Compound & Symmetry & System & Theory & Remark & Result \\
\hline
wurtzite GaN & P63mc, no. 186 & copper substitutional on gallium (CuGa), net spin 2 μB at charge 0 and 1 μB at charge -1 & r²SCAN & such values missed their lab check & ΔE_rel at q = 0, initial geometry q = -1 0.35 eV; Huang–Rhys factor in charge state 0, starting from the geometry of charge state -1 7.2; effective phonon energy ħΩ in charge state 0, along the 0/-1 configuration coordinate 36 meV; ΔE_rel at q = -1, initial geometry q = 0 0.37 eV; Huang–Rhys factor in charge state -1, starting from the geometry of charge state 0 7.5; effective phonon energy ħΩ in charge state -1, along the 0/-1 configuration coordinate 38 meV \\
AgMo6Te6 & C2/m, no. 12 & r2SCAN structure, axes b < c < a & HSE06 + Boltzmann transport with a constant relaxation time & the same calculation in r2SCAN missed its lab check on Hall coefficients for a constant mean free path; without dispersion, so weakly bound layers or chains may lie too far apart; the mean Hall coefficient's sign depends on the scattering that is assumed; so anisotropic that a polycrystal's value can lie far from the mean & direction-averaged initial slope dρ_H/dB of the ordinary Hall resistivity at 295 K (negative if electron-like) 1.46 ×10⁻¹⁰ m³/C \\
baddeleyite-type (P21/c) Hf0.5Zr0.5O2 with 3.12% of O sites left empty and no charge compensation of the vacancies & - & clamped to the polar phase's (001) plane at +2% biaxial strain, in its own lowest orientation, one quasi-random Hf16Zr16O62 cell & r²SCAN & not checked against measurements & ⟨ε^S⟩, static relative permittivity 19.1; static permittivity normal to the film at fixed strain, with its long axis in the film's plane and its twofold axis in the film's plane 21.8; one third of the trace of the optical dielectric tensor 5.08; smallest principal component of the clamped static dielectric tensor 16.0; intermediate principal static κ at fixed strain 19.3; maximum principal value of the clamped static dielectric tensor (constant strain) 21.8 \\
beta-Si3N4 & - & germanium-vacancy pair (GeSi–VN), on the N site with 3 Si neighbours at a mean 1.73 Å, net spin 0 μB at charge +3 and 1 μB at charge +2 & HSE06 & one charge is never the lowest (negative U); one vibration describes it poorly; such barriers missed their lab check, and real ones can be far lower & ΔE_b for e⁻ capture (Marcus), initial charge state +3 1.36 eV; classical hole-capture energy barrier from the crossing of the configuration-coordinate curves, initial charge +2 0.24 eV; Marcus barrier for hole capture in charge state +2 0.24 eV \\
monoclinic HfO2 & P21/c & P on O's site, charge +2, spin 1/2, on the O site with 3 Hf at a mean 2.08 Å, about C1 symmetry, nucleus: O with 4 Hf at 2.12 to 2.28 Å, 2.77 Å from the atom with the most spin & HSE06 & this charge is never the stable one & smallest-magnitude principal value of the ¹⁷O hyperfine tensor -12.1 MHz; intermediate-magnitude principal value of the ¹⁷O hyperfine tensor -12.2 MHz; oxygen-17 hyperfine interaction tensor eigenvalue farthest from zero -29.1 MHz; core-polarisation term of the isotropic ¹⁷O HFCC 4.32 MHz \\
a-In–Ga–Zn–O with cation ratio In:Ga:Zn = 2:3:1 & - & O atom (neighbours Ga at 1.84 Å (which has 3 O), In at 2.09 Å (5 O), In at 2.15 Å (6 O); 3.53 Å from the defect) at an O vacancy holding one H (charge 0; as H on metal; the missing O was bonded to 1 In and 2 Ga; nearest metals Ga at 1.9 Å, In at 1.9 Å, Ga at 2.1 Å, Ga at 3.1 Å and Ga at 3.6 Å) & HSE06 on r²SCAN geometries & not checked against measurements; a learned potential made the glass; this form is never the stable one in HSE06 & ¹⁷O a_iso -37.9 MHz; smallest-magnitude principal value of the ¹⁷O hyperfine tensor -26.2 MHz; intermediate-magnitude principal value of the ¹⁷O hyperfine tensor -26.7 MHz; ¹⁷O HFC tensor principal value of greatest magnitude -61.0 MHz \\
homogeneous gas-phase Nb((CH3)3CN)(N(CH3)2)3 + NH3 reaction producing Nb((CH3)3CNH)(N(CH3)2)3(NH2) & - & - & ωB97X-D3(BJ) & - & charge on the niobium centre in the product by Hirshfeld partitioning 0.85 e \\
CoSi2 & Fm-3m, no. 225 & O atoms randomly occupying interstitial sites, 2.9 per 100 lattice sites & PBEsol & - & root mean square deviation (RMSD) of atomic positions from the lattice sites 0.10 angstrom; largest principal strain against the perfect crystal at equal volume (in any cell, uncertain by up to 2 points) 0.7 %; mean number of silicon neighbours around an interstitial 2; mean number of cobalt neighbours around an interstitial 2 \\